DFT results

Formula & Symmetry & Case & lab value & Theory & Result \\
\hline
TiNbAlC & P3̄m1, No. 164 & -0.75% biaxial strain in the (0001) plane & - & DFT-PBE & electronic DOS in a window of about ±0.2 eV centered on the Fermi energy 0.295 states/eV per atom \\
B2 CoFe & Pm-3m & at 15 GPa & CoFe (Pm-3m) at ambient pressure: ordered moment = 2.9 μB (for Fe, ordered alloy, neutron diffraction and magnetometer) & DFT-PBEsol & electronic DOS in a window of about ±0.2 eV centered on the Fermi energy 0.765 states/eV per atom; avg. Fermi velocity vF 3.681 10⁵ m/s; maximum atom-resolved spin moment 2.666 μB \\